Compound, Symmetry, Functional, Calculated mismatch between 0.95 eV and the gap by G0W0 with spin-orbit coupling [eV]
Tl2P2S6, Immm, derived from G0W0@r²SCAN (with r²SCAN's spin-orbit coupling added), 2.06